Simulation summary

Within PBEsol on HSE06 geometries, the model's 24 Hf atoms bonded to seven O in the orthorhombic Hf0.5Zr0.5O2 in a stack of o-Hf₀.₅Zr₀.₅O₂(100)/a-Al₂O₃ heterostructure (remark: atoms' shifts narrowly missed their lab check; one small model of the interface; the alloy is an ordered stand-in; the frozen core made Hf's shifts 21% too large in test molecules) is found to have a mean initial-state Hf 4f binding-energy shift (relative to the mean line inside the orthorhombic Hf0.5Zr0.5O2) of -0.03 eV, a lowest initial-state Hf 4f binding-energy shift (relative to the mean line inside the orthorhombic Hf0.5Zr0.5O2) of -0.60 eV and a highest initial-state Hf 4f binding-energy shift (relative to the mean line inside the orthorhombic Hf0.5Zr0.5O2) of 0.49 eV. The model's 3 Hf atoms bonded to eight O in the amorphous HfO2 in a stack of HfO₂ (amorphous) between the (0001) faces of two ruthenium electrodes was studied in PBEsol on r2SCAN geometries (remark: atoms' shifts narrowly missed their lab check; one small model of the interface; the stack has a lower, rebuilt form; the shift's zero is unsure by a few tenths of an eV; the frozen core made Hf's shifts 21% too large in test molecules), where its mean initial-state Hf 4f binding-energy shift (relative to the mean line 3 to 5.5 Å from the metal in the amorphous HfO2) equals -0.06 eV, its lowest initial-state Hf 4f binding-energy shift (relative to the mean line 3 to 5.5 Å from the metal in the amorphous HfO2) equals -0.44 eV and its highest initial-state Hf 4f binding-energy shift (relative to the mean line 3 to 5.5 Å from the metal in the amorphous HfO2) equals 0.28 eV. Within PBEsol on r2SCAN geometries, the model's 7 Hf atoms bonded to eight O in the amorphous HfO2 in a stack of TiN(001)/amorphous HfO₂/TiN(001) with an excess of 5.2 O atoms nm⁻² (remark: atoms' shifts narrowly missed their lab check; one small model of the interface; the stack has a lower, rebuilt form; the shift's zero is unsure by a few tenths of an eV; the frozen core made Hf's shifts 21% too large in test molecules) is found to have a mean initial-state Hf 4f binding-energy shift (relative to the mean line 3 to 5.5 Å from the metal in the amorphous HfO2) of -0.02 eV, a lowest initial-state Hf 4f binding-energy shift (relative to the mean line 3 to 5.5 Å from the metal in the amorphous HfO2) of -0.53 eV and a highest initial-state Hf 4f binding-energy shift (relative to the mean line 3 to 5.5 Å from the metal in the amorphous HfO2) of 0.76 eV. Within PBEsol on HSE06 geometries, the model's 20 Hf atoms bonded to six O in the amorphous HfO2 in a stack of HfO₂ on SiO₂ (both amorphous, model 2) (remark: atoms' shifts narrowly missed their lab check; one small model of the interface; the frozen core made Hf's shifts 21% too large in test molecules) is found to have a mean initial-state Hf 4f binding-energy shift (relative to the mean line inside the amorphous HfO2) of -0.02 eV, a lowest initial-state Hf 4f binding-energy shift (relative to the mean line inside the amorphous HfO2) of -0.63 eV and a highest initial-state Hf 4f binding-energy shift (relative to the mean line inside the amorphous HfO2) of 0.42 eV. The model's 2 Hf atoms bonded to five O in the amorphous HfO2 in a stack of HfO₂/In-terminated InAs(001) was studied in PBEsol on HSE06 geometries (remark: atoms' shifts narrowly missed their lab check; one small model of the interface; the frozen core made Hf's shifts 21% too large in test molecules), where its mean initial-state Hf 4f binding-energy shift (relative to the mean line inside the amorphous HfO2) equals -0.32 eV, its lowest initial-state Hf 4f binding-energy shift (relative to the mean line inside the amorphous HfO2) equals -0.43 eV and its highest initial-state Hf 4f binding-energy shift (relative to the mean line inside the amorphous HfO2) equals -0.20 eV. Within PBEsol on HSE06 geometries, the model's 12 Hf atoms bonded to seven O in the amorphous HfO2 in a stack of HfO₂/Ga-terminated GaAs(001) (remark: atoms' shifts narrowly missed their lab check; one small model of the interface; the frozen core made Hf's shifts 21% too large in test molecules) is found to have a mean initial-state Hf 4f binding-energy shift (relative to the mean line inside the amorphous HfO2) of 0.10 eV, a lowest initial-state Hf 4f binding-energy shift (relative to the mean line inside the amorphous HfO2) of -0.23 eV and a highest initial-state Hf 4f binding-energy shift (relative to the mean line inside the amorphous HfO2) of 0.68 eV. The model's 6 Hf atoms bonded to six O in the monoclinic HfO2(010) in a stack of monoclinic HfO2(010) between W(110) electrodes with 5.6 more O per nm² was studied in PBEsol on r2SCAN geometries (remark: atoms' shifts narrowly missed their lab check; one small model of the interface; the shift's zero is unsure by a few tenths of an eV; the frozen core made Hf's shifts 21% too large in test molecules), where its mean initial-state Hf 4f binding-energy shift (relative to the mean line 3 to 5.5 Å from the metal in the monoclinic HfO2(010)) equals 0.04 eV, its lowest initial-state Hf 4f binding-energy shift (relative to the mean line 3 to 5.5 Å from the metal in the monoclinic HfO2(010)) equals -0.35 eV and its highest initial-state Hf 4f binding-energy shift (relative to the mean line 3 to 5.5 Å from the metal in the monoclinic HfO2(010)) equals 0.51 eV. Within PBEsol on HSE06 geometries, the model's 4 Hf atoms bonded to five O in the amorphous HfO2 in a stack of Al-doped HfO₂/SiO₂ dielectric stack on the (001) surface of silicon (remark: atoms' shifts narrowly missed their lab check; one small model of the interface; the frozen core made Hf's shifts 21% too large in test molecules) is found to have a mean initial-state Hf 4f binding-energy shift (relative to the mean line inside the amorphous HfO2) of -0.39 eV, a lowest initial-state Hf 4f binding-energy shift (relative to the mean line inside the amorphous HfO2) of -0.79 eV and a highest initial-state Hf 4f binding-energy shift (relative to the mean line inside the amorphous HfO2) of -0.18 eV. The model's 2 Hf atoms bonded to seven O and one N in the amorphous HfO2 in a stack of amorphous HfO2 between TaN(001) electrodes with 4.8 more O per nm² was studied in PBEsol on r2SCAN geometries (remark: atoms' shifts narrowly missed their lab check; one small model of the interface; the stack has a lower, rebuilt form; the shift's zero is unsure by a few tenths of an eV; the frozen core made Hf's shifts 21% too large in test molecules), where its mean initial-state Hf 4f binding-energy shift (relative to the mean line 3 to 5.5 Å from the metal in the amorphous HfO2) equals -0.01 eV, its lowest initial-state Hf 4f binding-energy shift (relative to the mean line 3 to 5.5 Å from the metal in the amorphous HfO2) equals -0.12 eV and its highest initial-state Hf 4f binding-energy shift (relative to the mean line 3 to 5.5 Å from the metal in the amorphous HfO2) equals 0.10 eV. Within PBEsol on r2SCAN geometries, the model's 13 Hf atoms bonded to six O in the amorphous HfO2 in a stack of MIM capacitor with TiN(001) electrodes, amorphous HfO₂ and amorphous SiO₂ dielectrics and 1.7 added O per nm² (remark: atoms' shifts narrowly missed their lab check; one small model of the interface; the shift's zero is unsure by a few tenths of an eV; the frozen core made Hf's shifts 21% too large in test molecules) is found to have a mean initial-state Hf 4f binding-energy shift (relative to the mean line 3 to 5.5 Å from the metal in the amorphous HfO2) of 0.18 eV, a lowest initial-state Hf 4f binding-energy shift (relative to the mean line 3 to 5.5 Å from the metal in the amorphous HfO2) of -0.30 eV and a highest initial-state Hf 4f binding-energy shift (relative to the mean line 3 to 5.5 Å from the metal in the amorphous HfO2) of 0.75 eV. The model's 3 Hf atoms bonded to five O in the amorphous HfO2 in a stack of a-HfO₂/a-In₂O₃ stack was studied in PBEsol on HSE06 geometries (remark: atoms' shifts narrowly missed their lab check; one small model of the interface; the frozen core made Hf's shifts 21% too large in test molecules), where its mean initial-state Hf 4f binding-energy shift (relative to the mean line inside the amorphous HfO2) equals -0.06 eV, its lowest initial-state Hf 4f binding-energy shift (relative to the mean line inside the amorphous HfO2) equals -0.28 eV and its highest initial-state Hf 4f binding-energy shift (relative to the mean line inside the amorphous HfO2) equals 0.22 eV. The model's 2 Hf atoms bonded to six O in the monoclinic HfO2(010) in a stack of monoclinic HfO2(010) between Mo(110) electrodes was studied in PBEsol on r2SCAN geometries (remark: atoms' shifts narrowly missed their lab check; one small model of the interface; the shift's zero is unsure by a few tenths of an eV; the frozen core made Hf's shifts 21% too large in test molecules), where its mean initial-state Hf 4f binding-energy shift (relative to the mean line 3 to 5.5 Å from the metal in the monoclinic HfO2(010)) equals -0.48 eV, its lowest initial-state Hf 4f binding-energy shift (relative to the mean line 3 to 5.5 Å from the metal in the monoclinic HfO2(010)) equals -0.68 eV and its highest initial-state Hf 4f binding-energy shift (relative to the mean line 3 to 5.5 Å from the metal in the monoclinic HfO2(010)) equals -0.28 eV.